DFT results

When Au7Ni2 in P-31m (-1.5% uniaxial strain along [1-100]) is calculated with r2SCAN meta-GGA, the near-Fermi-level density of states (DOS, window half-width ≈ 0.2 eV) is 0.588 states/eV per atom, the strain energy per atom is 1.043 meV/atom and the applied uniaxial stress (σ > 0 for tension) is -1.379 GPa. When Pb3HgTe4 in P4/mmm (at 8 GPa) is calculated with HSE06 hybrid DFT (remark: doubtful: the average over energy may be far from the value at the Fermi level itself, and can even change the other way), the near-Fermi-level density of states (DOS, window half-width ≈ 0.2 eV) is 0.188 states/eV per atom. When the Co-Ir compound CoIr3 in Pm-3m, #221 (-2.4% (001) biaxial strain) is calculated with PBEsol+SOC, the near-Fermi-level density of states (DOS, window half-width ≈ 0.2 eV) is 1.337 states/eV per atom and the average band velocity magnitude at EF is 3.808 10⁵ m/s. When the Mg-Hf-Sc compound Mg2Hf2Sc in I4/mmm, #139 is calculated with v2-sregTM (remark: doubtful), the near-Fermi-level density of states (DOS, window half-width ≈ 0.2 eV) is 0.920 states/eV per atom. When the Mg-Ga-Al compound Mg2GaAl2 in P2/m, #10 is calculated with AM05, the near-Fermi-level density of states (DOS, window half-width ≈ 0.2 eV) is 0.367 states/eV per atom. When Co2Al2Si in P-3m1 is calculated with HSE06 hybrid DFT, the near-Fermi-level density of states (DOS, window half-width ≈ 0.2 eV) is 0.425 states/eV per atom, the G_VRH is 104.0 GPa, the Hill Young's modulus EH is 261.7 GPa, the C11 is 316.2 GPa, the C12 is 144.2 GPa and the C13 is 95.97 GPa. When the Ti-Fe-Au compound Ti5Fe4Au in P4/mmm, #123 is calculated with TM, the near-Fermi-level density of states (DOS, window half-width ≈ 0.2 eV) is 0.472 states/eV per atom. When Zr2ScRu3 in Immm is calculated with vdW-DF, the near-Fermi-level density of states (DOS, window half-width ≈ 0.2 eV) is 0.673 states/eV per atom. We ran HSE06 hybrid DFT on Ti2Ta5 in R-3m and found that its near-Fermi-level density of states (DOS, window half-width ≈ 0.2 eV) is 1.061 states/eV per atom. We ran TM on CsCl-type RhTi and found that its near-Fermi-level density of states (DOS, window half-width ≈ 0.2 eV) is 1.423 states/eV per atom and its average band velocity magnitude at EF is 3.448 10⁵ m/s. We ran GGA-PBEsol on the Cu-Au-Zn compound Cu3AuZn in C2/c, #15 and found that its near-Fermi-level density of states (DOS, window half-width ≈ 0.2 eV) is 0.299 states/eV per atom. When Pd3S in Cmcm (+2% biaxial strain in the (010) plane) is calculated with r2SCAN-L, the near-Fermi-level density of states (DOS, window half-width ≈ 0.2 eV) is 0.436 states/eV per atom. We ran vdW-DF2 on the Fe-Co-Pt compound Fe3Co4Pt3 in P3m1, #156 and found that its near-Fermi-level density of states (DOS, window half-width ≈ 0.2 eV) is 1.164 states/eV per atom, its spin polarization P close to the Fermi level is -67.52 % and its largest local spin magnetic moment μ_spin is 2.765 μB. When the Mn-Ni-Pt-Pd compound Mn2Ni4PtPd in Pmmm, #47 (+2.25% (001) biaxial strain) is calculated with HSE06 hybrid DFT, the near-Fermi-level density of states (DOS, window half-width ≈ 0.2 eV) is 0.308 states/eV per atom, the spin polarization P close to the Fermi level is -14.73 %, the largest local spin magnetic moment μ_spin is 4.249 μB, the strain energy per atom is 1.211 meV/atom and the mean in-plane stress σ∥ (positive = tensile) is 1.209 GPa. When the Ru-Co-Ni compound Ru2CoNi4 in Imm2, #44 is calculated with r2SCAN meta-GGA, the near-Fermi-level density of states (DOS, window half-width ≈ 0.2 eV) is 1.253 states/eV per atom, the spin polarization P close to the Fermi level is -33.14 % and the largest local spin magnetic moment μ_spin is 1.903 μB. When SrCu2GeSb2 in P-3m1 (on the lattice of SrCu2SnSb2) is calculated with GGA-PBEsol, the near-Fermi-level density of states (DOS, window half-width ≈ 0.2 eV) is 0.165 states/eV per atom, the G_VRH is 16.05 GPa, the Hill Young's modulus EH is 42.67 GPa, the C11 is 89.33 GPa, the C12 is 50.76 GPa and the C13 is 33.11 GPa. When the Ru-Rh-Al compound Ru2RhAl in P4/mmm, #123 is calculated with GGA-PBEsol, the near-Fermi-level density of states (DOS, window half-width ≈ 0.2 eV) is 1.261 states/eV per atom, the average band velocity magnitude at EF is 2.941 10⁵ m/s, the G_VRH is 90.65 GPa, the Hill Young's modulus EH is 243.7 GPa, the C11 is 453.5 GPa and the C12 is 109.6 GPa. We ran r2SCAN meta-GGA on the Nb-W-Sn compound Nb2W3Sn in Cmmm, #65 and found that its near-Fermi-level density of states (DOS, window half-width ≈ 0.2 eV) is 0.556 states/eV per atom. We ran GGA-PBEsol on YNi3B2 in P6/mmm (on the lattice of YRh3B2) and found that its near-Fermi-level density of states (DOS, window half-width ≈ 0.2 eV) is 0.711 states/eV per atom, its G_VRH is 52.25 GPa, its Hill Young's modulus EH is 130.7 GPa, its C11 is 142.4 GPa, its C12 is 33.41 GPa and its C13 is 76.26 GPa. When AuInSb in I4mm is calculated with HSE06 hybrid DFT, the near-Fermi-level density of states (DOS, window half-width ≈ 0.2 eV) is 0.377 states/eV per atom and the average band velocity magnitude at EF is 10.14 10⁵ m/s. When the Cd-Cu compound Cd5Cu in Cmmm, #65 is calculated with GGA-PBEsol (remark: doubtful: the k-mesh, or the interpolation on it, may be too coarse), the near-Fermi-level density of states (DOS, window half-width ≈ 0.2 eV) is 0.351 states/eV per atom. We ran BLYP on the Li-Cu-In compound Li6Cu2In in Immm, #71 (same cell size and shape as Cu2Au6In) and found that its near-Fermi-level density of states (DOS, window half-width ≈ 0.2 eV) is 0.353 states/eV per atom. We ran MS-B86bl on lanthanum nickel manganese silicide (La2Ni3MnSi4) in P-4m2, #115 and found that its near-Fermi-level density of states (DOS, window half-width ≈ 0.2 eV) is 0.536 states/eV per atom, its spin polarization P close to the Fermi level is 14.81 % and its largest local spin magnetic moment μ_spin is 3.317 μB. We ran MS1 on Y2AlSi in Amm2 and found that its near-Fermi-level density of states (DOS, window half-width ≈ 0.2 eV) is 0.627 states/eV per atom and its average band velocity magnitude at EF is 3.337 10⁵ m/s.